HSE06 run on Ga4AlSb5 (I-4m2), Se substituting for Sb (site 1 of 3), 1 in 15 (remark: doubtful: it includes the strain energy of another functional's geometry) finished: substitution energy E_sub = 0.19 eV
r2SCAN+rVV10 run on La2Ni2Ga (C2/c), (010) surface, 11.0 Å film finished: surface energy per unit area = 1.34 J/m^2
LDA run on La8PtPd5 (#82) finished: DOS within ~0.4 eV of E_F = 1.025 states/eV per atom
PBEsol run on Mo2C (Pnnm), (010) surface, 5.2 Å film finished: computed band gap = 0.00 eV; vs experimental value: bulk Mo2C (phase not stated): band gap = 0 eV (a metal, no gap)
HISS run on Co3Pd (#194) (remark: doubtful: the cells may be in different spin or electronic states, so their differences needn't come from the stated change) finished: net magnetic moment μ = 1.52 μB per atom
DD-RSH-CAM run on Cs2ZrO3 (Cmcm), neutral Zr vacancy, 36-atom cell finished: total spin moment per cell = 4 μ_B, maximum local spin moment = 0.797 μ_B
HSE06 run on LaIr2SnGe (#67), platinum dopant on an iridium site (Pt_Ir) (5-fold site), site fraction 1/12 finished: DOS within ~0.4 eV of E_F = 0.422 states/eV per atom
LDA run on Rb5AgAs2 (R-3m), (11-20) surface, 8.9 Å film finished: work function Φ = 2.76 eV
HSEsol run on Cu2CdSiSe3Te (#8) finished: computed direct band gap = 1.308 eV
r2SCAN run on ZrTiMoIr (F-43m), neutral Mo-on-Ir antisite, 32-atom cell finished: average nearest-neighbor outward relaxation at the defect site = 0.021 Å, largest host-atom relaxation distance = 0.025 Å
r2SCAN run on Mg2Ir3Sb, (10-10) film, thickness: approx. 8 Å, indexing: ordered cell finished: work function Φ = 4.16 eV
HSE12s run on TaNbCAs (P-6m2), Si substituting for As (next to 6 Nb), 1 in 8 finished: DOS within ~0.4 eV of E_F = 0.270 states/eV per atom